{"formula": "CdI2-type HfTe2", "xc": "r²SCAN+D4", "ρ [g/cm3]": 7.62, "decomposition energy (negative if stable) [meV atom⁻¹]": -133, "N(EF) [per eV per atom]": 0.10}
{"formula": "Cs16Ag7Nd8VBr48", "sg": "I4/mmm", "xc": "HSEsol", "ρ [g/cm3]": 4.57, "decomposition energy (negative if stable) [meV atom⁻¹]": 55}